DFT-LDA gives rhombohedral In₅N₃Sb₂ in R3̄m (keeping the In₅N₃As₂ lattice) a N(E) within ~0.2 eV of E_F of 0.277 states/eV per atom.

rVV10 predicts that trigonal MnW₂Se₄Te₂ in P3m1 (remark: not the ground state) has a N(E) within ~0.2 eV of E_F of 0.298 states/eV per atom, a spin polarisation near the Fermi level of -31.67 % and a largest atomic spin magnetic moment of 2.183 μB.

HSE06 hybrid DFT gives Pd3Cu5 in Cmmm (+2.4% uniaxial strain along [001]) (remark: doubtful: it relaxed to a cell whose proportions differ from the given one's by over 8%) a N(E) within ~0.2 eV of E_F of 0.227 states/eV per atom, an E_strained − E_unstrained of -1.802 meV per atom and a uniaxial stress (+ tensile, − compressive) of -1.222 GPa.

SOGGA predicts that orthorhombic NiMoSi in Imma has a N(E) within ~0.2 eV of E_F of 0.641 states/eV per atom.